First-principles data

SiCl$_4$ on non-crystalline SiO$_2$ with 4.1 F per nm², coverage 0.69 per nm², intact by RPBE-D3//r2SCAN+rVV10 (remark: not checked against measurements; one small patch, and a learned potential made the glass; the surface is metastable, as it has a lower form) -> E$_{ad}$ (negative values indicate attraction to the surface) -0.41 eV